Simulation summary

* MoS2, recoiling S atom, 2H polytype, bonded to 3 Mo, 150-atom cell at 0 K, at r2SCAN+rVV10's lattice, kicked along [-0.11 -0.89 1 -0.55], 104° from pointing at a bonded neighbour, on a line that passes 1.1 Å from the S atom 4.7 Å ahead, one trajectory after a recoil of 14.3 eV: r2SCAN molecular dynamics time of the highest potential energy 50.3 fs, distance of the struck atom from its site (at the highest potential energy) 3.28 Å, closest Mo-Mo approach in the cell 2.92 Å, closest Mo-S approach in the cell 2.00 Å, closest S-S approach in the cell 1.74 Å
* HfO2, recoiling Hf atom, monoclinic baddeleyite structure, axes a < b < c, β = 99°, bonded to 7 O, 192-atom cell at 0 K, kicked along [-1 -0.09 0.02], 47° from pointing at a bonded neighbour, on a line that passes 0.8 Å from the O atom 3.5 Å ahead, one trajectory after a recoil of 51.4 eV: r2SCAN molecular dynamics time of the highest potential energy 124.9 fs, distance of the struck atom from its site (at the highest potential energy) 3.95 Å, closest Hf-Hf approach in the cell 2.08 Å, closest Hf-O approach in the cell 1.54 Å, closest O-O approach in the cell 1.92 Å